First-principles data

orthorhombic Ir<sub>2</sub>Ni<sub>2</sub>W<sub>3</sub> in Cmmm; r2SCAN; average Bader volume per W atom 13.5 Å3; average Bader volume per Ni atom 11.1 Å3; average Bader volume per Ir atom 16.6 Å3
hexagonal N<sub>3</sub>SnZr<sub>4</sub> in P6<sub>3</sub>/mmc; r2SCAN; average Bader volume per Zr atom 13.1 Å3; average Bader volume per Sn atom 27.0 Å3; average Bader volume per N atom 12.6 Å3
tetragonal ordered Sr<sub>0.5</sub>Ca<sub>0.5</sub>GaN in P4mm; r2SCAN; average Bader volume per Sr atom 16.6 Å3; average Bader volume per Ca atom 13.1 Å3; average Bader volume per Ga atom 19.1 Å3; average Bader volume per N atom 18.0 Å3
rhombohedral ordered MnCo<sub>2</sub>Ge<sub>0.25</sub>Si<sub>0.75</sub> in R-3m; r2SCAN; average Bader volume per Mn atom 9.6 Å3; average Bader volume per Co atom 11.3 Å3; average Bader volume per Ge atom 13.0 Å3; average Bader volume per Si atom 11.7 Å3